gaseous Ge(dmamp)⁻ (triplet, rearranged, anion of: (1-dimethylamino-2-methyl-2-propoxo)germanium) was studied in ωB97M-V//ωB97X-D3(BJ), where its ΔE_elec(singlet − triplet) equals 0.48 eV.